First-principles data

Q: What does LDA give for SnSi5C4Ge2 (R3)?
A: The mean atomic volume is 14.1 Å3/atom.

Task: estimate the PBE result for HfTi2VO8 (Pmmm) (-3% uniaxial strain along [001]).
Answer: net spin moment 0.08 μB/atom

In experiments on TiN (Fm-3m), the bulk modulus is 318 GPa (rock-salt).
Q: What does r²SCAN+rVV10 give for rock-salt titanium(III) nitride?
A: The bulk modulus B is 301 GPa.

Q: What does HSE06@PBE give for Sr2BiTaO6 (Pmm2)?
A: The theoretical bandgap is 2.71 eV.

Task: estimate the PBEsol+U result for CuZnSn4O10 (Amm2).
Answer: net spin moment 0.06 μB/atom

Q: What does PET-OMat-S (machine-learned potential) give for In2GaAsSb2 (Pmn2_1)?
A: The E_f is -0.16 eV per atom.

Q: What does rev-vdW-DF2 give for Sn2Ge2SeSTe2 (Pm) (under biaxial strain of -3% in the (001) plane)?
A: The maximum first-shell Sn–neighbour separation r_max is 2.927 angstrom and the lattice strain Δd/d0 of the (001) planes is 1.300 %.

Q: What does r2SCAN give for TiGe3O8 (C2/m)?
A: The unit-cell edge length a is 8.917 angstrom, the b lattice parameter is 5.815 angstrom, the unit-cell parameter c is 4.459 angstrom, the mass density is 5.655 g cm⁻³, the mean nearest-neighbour (NN) spacing is 1.892 angstrom and the β angle of the conventional unit cell is 90.24 deg.